compound & symmetry & system & functional & result \\
\hline
In2Ga3P4As & Cm, #8 & - & GGA-PBEsol & volume 22.6 Å³/atom \\
Pd2AuCu3 & P4/mmm, #123 & (110) facet, 8.6 Å thick layer & EAM (force field) & surface energy 1.37 J/m2 \\
In6AlGa3P10 & Pm, #6 & - & r²SCAN & hole mass (harmonic mean over directions) 0.217 m_e; energy of mixing from In3Al2P5 and In3Ga2P5 in the R3m structure 0.308 meV/atom \\
diplatinum silicide & I4/mmm, #139 & - & HSE12s & density of states within about 0.4 eV of the Fermi level 0.209 states/eV per atom \\